DFT results

AuIn₂NiPd (P3m1, No. 156), neutral point defect Ni_Pd (next to 4 Au, 4 In and 3 Pd), 30-atom simulation cell, with respect to the elemental phases
functional: r2SCAN+rVV10
formation energy: 0.61 eV

Al₃Pd₅ (P6₃/mcm, No. 193), neutral point defect Va_Al, Al-rich environment, 32 atoms per supercell
functional: rSCAN
remark: doubtful: it includes the strain energy of another functional's geometry
formation energy: 2.69 eV